Calculations on the reaction Ru(tmm)(CO)3 → Ru(tmm)(CO)2* + CO* (Ru(tmm)(CO)3 = tricarbonyl(trimethylenemethane)ruthenium) at a full inhibitor layer of 1,3-dimethylimidazol-2-ylidene (bound by IMe → C5H7N2* + ½ H2; 3.8 per nm²) on clean ruthenium (0001) surface (1.57 nm² supercell) with rev-vdW-DF2//r²SCAN+rVV10 (remark: not checked against measurements; from a constrained structure, not a true saddle) yield an energy of the transition state with respect to the separated reactants of 3.85 eV, an activation energy from the adsorbed state of 4.30 eV and an inhibitor-induced shift in transition-state energy (inhibited minus uninhibited surface, each at its best site) of 7.19 eV.